Simulation summary

Crystal; Symmetry; Theory; Remark; Total magnetic moment per atom [μB/atom]
CuZn2GaTe4; #82; HSE06; -; 0.0
K2Pb2Ge2O7; P-3; HSE06; -; 0.0
MoReRh2; P4/mmm; r2SCAN; -; 0.0
Li2MoO3; #2; r2SCAN+U; -; 0.0
LaZnBO4; #82; r2SCAN; -; 0.0
Ba2SbI; #141; r2SCAN+rVV10; -; 0.0
Zr2SnH4; #140; r2SCAN; -; 0.0
Hf3N2Cl2; #160; r2SCAN+rVV10; -; 0.0
SrCa2C3S; #4; r2SCAN; -; 0.0
Lu4YB2N2; #164; r2SCAN; the magnetic order is undecided; 0.1
KIrS2; #166; r2SCAN; -; 0.0
ordered Cd0.5Zn0.5Te; #160; r2SCAN+rVV10; -; 0.0
cubic KBH4; #216; r2SCAN+rVV10; -; 0.0
HfBe; #63; r2SCAN; the magnetic order is undecided; 0.1
Li3Se; #176; r2SCAN; -; 0.0
Pb2CuIn3Se7; Cm; r2SCAN; -; 0.0
Cr2SeCl2; #164; r2SCAN+rVV10; -; 0.0
KBaSb2O6; #225; r2SCAN; -; 0.0
CuCdSbSe4; #82; r2SCAN+rVV10; -; 0.0
TiWC2; #194; r2SCAN; -; 0.0
LiMg4BiSb2; #166; r2SCAN; -; 0.0
Sr2LaNbO6; P21; r2SCAN; -; 0.0
Ba2BiVO6; #36; PBEsol; -; 0.0
KIrSe2; #166; r2SCAN; -; 0.0